Simulation summary

When a surface Ga atom (bonded to 4 O, and to O of the adsorbate; 1.1 Å below the adsorbate-free surface's top heavy atom) beside the adsorbed product of the step O-MoF5* + H2O → O-MoF4(OH)* + HF (earlier: MoF6 binds at O-H and loses F as HF) on amorphous InGaZnO4 with 6.9 OH groups/nm² (surface coverage 0.86 nm⁻²) is calculated with PBEsol ΔSCF on r2SCAN+rVV10 geometries (remark: its lab check passed, but had no case like this; one small patch, and a learned potential made the glass; the surface is metastable, as it has a lower form; the product may have lower forms), the core-level Ga 2p3/2 binding-energy shift (relative to the substrate's own line) is 0.51 eV. We ran r2SCAN ΔSCF on r2SCAN+rVV10 geometries on a surface Ga atom (bonded to 3 As, and to Cl of the adsorbate; 0.4 Å below the adsorbate-free surface's top heavy atom; one of 2 alike) beside intact adsorbed TiCl4 on bare GaAs (110) substrate (surface coverage 0.74 nm⁻²) (remark: its lab check passed, but had no case like this) and found that its core-level Ga 2p3/2 binding-energy shift (relative to the substrate's own line) is 0.34 eV, its initial-state part of the Ga 2p3/2 shift (relative to the substrate's own line) is 0.07 eV and its final-state (screening) part of the Ga 2p3/2 shift (relative to the substrate's own line) is 0.27 eV. We ran HSE06 ΔSCF on r2SCAN+rVV10 geometries on a Ga atom (in CH3Ga; bonded to C, and to 4 O of the surface) of the adsorbed product of the step O-H* + O-GaMe2* → (O)2GaMe* + CH4 (earlier: GaMe3 binds at O-H and loses Me as CH4) on β-phase Ga2O3 (010) facet with a hydroxyl layer of 5.8 terminally bound and 5.8 bridge-bonded OH per nm² (surface coverage 0.73 nm⁻²) (remark: not checked against measurements; the product may have lower forms) and found that its core-level Ga 2p3/2 binding-energy shift (relative to Ga bonded to 3 C in gaseous GaMe3) is -0.89 eV. We ran PBEsol ΔSCF on r2SCAN+rVV10 geometries on a surface Ga atom (bonded to 3 N, and to O of the adsorbate; 1.9 Å below the adsorbate-free surface's top heavy atom) beside reacted O3 (split into H2NO (with NH2 from the slab, with no bond to the surface) and O2 (on Ga)) on GaN (10-10) face with all top gallium sites singly occupied by NH2 and all top nitrogen sites singly occupied by hydrogen (surface coverage 1.01 nm⁻²) (remark: its lab check passed, but had no case like this; other products may be lower) and found that its core-level Ga 2p3/2 binding-energy shift (relative to the substrate's own line) is 0.17 eV.